DFT results

formula	case	functional	remark	Et − Ev (0/-1), 4H-SiC [eV]
dangling bond of Si3≡C• type near the SiO2/4H-SiC(1-100) interface	distance 0.4 Å from interface 1 into 4H-SiC	DFT (r2SCAN)	one site in one model; the same calculation in HSE06 failed its lab check	1.38